| compound | space group | theory | remark | electron band mass [m0] |
|---|---|---|---|---|
| Ba3SrO2Cl4 | Cm, monoclinic | DFT (PBE) | doubtful | 0.43 |
| Mg2ZnO3 | C2/m | DFT (PBE) | - | 0.29 |
| Ga2Al2AsP3 | Fmm2, orthorhombic | PBEsol+D3(BJ) | - | 0.34 |
| TiSi2C3 | P63mc, hexagonal | PBEsol+SOC | - | 0.92 |